When Ti at the Ga position in gallium(II) sulfide (R-3m, #166) (substitution level 1/14) is calculated with HSE06+D3(BJ), the theoretical gap between filled and empty levels is 1.890 eV, the net spin moment of the cell is 1 μB and the largest spin moment on one atom is 0.871 μB.

We ran r²SCAN on As substituting for P (next to 4 In) in In2AlN2P (Pm) (1 in 4) and found that its substitution energy is 0.5 eV.

When a (001) film of Rh3Ni4 (about 12 Å thick ({100} on the underlying cubic axes), with Ru for the outermost Rh) is calculated with r²SCAN, the theoretical band gap is 0.0 eV.

We ran r²SCAN on Bi at the Se position (site 1 of 2) in a sheet of S2 Se4 Zr3 (substitution level 1/12) and found that its substitution energy is 3.0 eV.

We ran PBEsol on Mn substituting for Sn in pyrite-type SnO2 (Pa-3) (1 in 16) and found that its net spin moment of the cell is 3 μB and its largest spin moment on one atom is 2.586 μB.

When a neutral As antisite on the P site (site 2 of 2) in As4 In7 P2 Sb1 (P1, #1) (calculated in a cell of 42 atoms) is calculated with r²SCAN, the mean outward shift of the defect site's first shell of neighbours is 0.061 Å and the largest shift of a host atom is 0.062 Å.

When Ge1 Ni1 V1 (P21/m, #11) is calculated with HSE06, the density of states within about 0.2 eV of the Fermi level is 0.386 states/eV per atom.

We ran LDA on a (101)-oriented slab of Ca1 Cu4 Zn2 (thickness t ≈ 8 Å (ordered-cell indices)) and found that its work function is 4.7 eV.

When a neutral Mo vacancy in Zr2WMoC4 (P2/m) (32-atom cell) is calculated with r2SCAN+SOC, the density of states within about 0.4 eV of the Fermi level is 0.303 states/eV per atom.

We ran r2SCAN+D3(BJ) on a 2D sheet of Bi2 S4 Sb4 Te5 (Cm, #8) (1 layer thick) and found that its cleavage energy is 0.3 J/m².

We ran PBEsol on Al at the Ga position in Ga1 Ge1 Sn1 Y2 (P21/m, #11) (substitution level 1/6) and found that its density of states within about 0.4 eV of the Fermi level is 0.542 states/eV per atom.

When Cs4 O4 Rh1 (I4/m, #87) is calculated with r2SCAN+rVV10 (remark: not the ground state), the theoretical widest gap near the Fermi level is 0.950 eV and the theoretical gap between filled and empty levels is 0.950 eV.